Computed values

Formula	Symmetry	System	Method	Remark	Result
Ni2SnBi	P-3m1	4 + 4 superlattice	DFT (PBEsol)	-	density of states within about 0.4 eV of the Fermi energy 0.549 states/eV per atom
SnGeSe$_{4}$	No. 164	SL with (m, n) = (1, 1)	DFT (PBE)	-	density of states within about 0.4 eV of the Fermi energy 0.237 states/eV per atom
Ta$_{3}$Nb$_{3}$As$_{2}$P$_{4}$	No. 44	SL with (m, n) = (1, 1)	DFT (r2SCAN)	-	density of states within about 0.4 eV of the Fermi energy 0.207 states/eV per atom
TaInS2	P-6m2	-	WC	-	density of states within about 0.4 eV of the Fermi energy 0.327 states/eV per atom
half-Heusler DyPtBi	-	-	DFT (LDA)	doubtful	density of states within about 0.4 eV of the Fermi energy 2.743 states/eV per atom; degree of spin polarisation around E$_{F}$ -89.10 %
CuRh	R-3m	1 + 1 superlattice	rSCAN	doubtful	density of states within about 0.4 eV of the Fermi energy 1.085 states/eV per atom
Hf2Zr2NbVN6	P3m1	2 + 2 superlattice	DFT (PBE)	-	density of states within about 0.4 eV of the Fermi energy 0.457 states/eV per atom; degree of spin polarisation around E$_{F}$ 11.36 %; largest local magnetic moment (spin contribution) 0.364 μ_B
half-Heusler MgCuSb	F-43m	-	rev-vdW-DF2	-	density of states within about 0.4 eV of the Fermi energy 0.148 states/eV per atom
AgCu$_{2}$Sn	No. 25	-	DFT (r2SCAN)	-	density of states within about 0.4 eV of the Fermi energy 0.255 states/eV per atom
TiZrSi	No. 63	-	DFT (PBEsol)	-	density of states within about 0.4 eV of the Fermi energy 1.102 states/eV per atom
FeNiB$_{2}$	No. 26	SL with (m, n) = (1, 1)	AM05	doubtful: the average over energy may be far from the value at the Fermi level itself, and can even change the other way	density of states within about 0.4 eV of the Fermi energy 0.402 states/eV per atom
CdGeN$_{2}$	No. 156	-	DFT (PBE)	-	density of states within about 0.4 eV of the Fermi energy 0.117 states/eV per atom
C15 HfNi$_{2}$	-	-	DFT (LDA)	-	density of states within about 0.4 eV of the Fermi energy 0.788 states/eV per atom
Sc$_{2}$Ag$_{4}$MgAl	No. 123	SL with (m, n) = (1, 1)	LDA (VWN)	-	density of states within about 0.4 eV of the Fermi energy 0.520 states/eV per atom
HfZrNb$_{2}$S$_{8}$	No. 10	-	r2SCAN+rVV10	-	density of states within about 0.4 eV of the Fermi energy 0.373 states/eV per atom
CdHgO$_{2}$	No. 123	SL with (m, n) = (1, 1)	DFT (PBEsol)	doubtful: the average over energy may be far from the value at the Fermi level itself, and can even change the other way	density of states within about 0.4 eV of the Fermi energy 0.129 states/eV per atom
Ta2Zr2Si3Ge	Pm	-	DFT (PBEsol)	-	density of states within about 0.4 eV of the Fermi energy 0.462 states/eV per atom
LiMg	No. 187	SL with (m, n) = (3, 3)	DFT (PBEsol)	-	density of states within about 0.4 eV of the Fermi energy 0.424 states/eV per atom
HfZrSe$_{2}$Te$_{2}$	No. 8	SL with (m, n) = (1, 1)	AM05	-	density of states within about 0.4 eV of the Fermi energy 0.231 states/eV per atom
Ti$_{2}$TaCrC$_{2}$	No. 194	-	DFT (PBEsol)	-	density of states within about 0.4 eV of the Fermi energy 0.531 states/eV per atom; degree of spin polarisation around E$_{F}$ 3.27 %; largest local magnetic moment (spin contribution) 2.190 μ_B
IrPt	No. 187	SL with (m, n) = (1, 1)	SCAN	-	density of states within about 0.4 eV of the Fermi energy 1.473 states/eV per atom
AuCu3-type ThSn3	Pm-3m	-	DFT (r2SCAN)	-	density of states within about 0.4 eV of the Fermi energy 0.667 states/eV per atom
Ga2CO	R3m	-	DFT (r2SCAN)	-	density of states within about 0.4 eV of the Fermi energy 0.094 states/eV per atom
HfZrN	Cmmm	1 + 1 superlattice	DFT (LDA)	-	density of states within about 0.4 eV of the Fermi energy 0.474 states/eV per atom
In2NAs	P-4m2	-	r2SCAN+D4	-	density of states within about 0.4 eV of the Fermi energy 0.175 states/eV per atom
Fe$_{2}$CoRhN	No. 123	SL with (m, n) = (1, 1)	DFT (PBE)	-	density of states within about 0.4 eV of the Fermi energy 1.030 states/eV per atom; degree of spin polarisation around E$_{F}$ -30.87 %; largest local magnetic moment (spin contribution) 2.501 μ_B
MnNiAs	No. 25	-	DFT (PBEsol)	-	density of states within about 0.4 eV of the Fermi energy 0.667 states/eV per atom; degree of spin polarisation around E$_{F}$ -32.68 %; largest local magnetic moment (spin contribution) 2.919 μ_B
SnPbGe$_{2}$P$_{2}$As$_{2}$	No. 8	SL with (m, n) = (1, 1)	revPBE+D3(BJ)	-	density of states within about 0.4 eV of the Fermi energy 0.309 states/eV per atom
HfZnCd	Imma	1 + 1 superlattice	DFT (PBEsol)	doubtful: the average over energy may be far from the value at the Fermi level itself, and can even change the other way	density of states within about 0.4 eV of the Fermi energy 0.922 states/eV per atom
MnCrNi$_{2}$As$_{2}$	No. 6	SL with (m, n) = (2, 2)	DFT (PBE)	-	density of states within about 0.4 eV of the Fermi energy 0.730 states/eV per atom; degree of spin polarisation around E$_{F}$ -13.88 %; largest local magnetic moment (spin contribution) 2.911 μ_B
Pt	Fm-3m	-	DFT (PBEsol)	-	density of states within about 0.4 eV of the Fermi energy 1.488 states/eV per atom
PdPtGeSi	No. 6	SL with (m, n) = (2, 2)	DFT (r2SCAN)	-	density of states within about 0.4 eV of the Fermi energy 0.250 states/eV per atom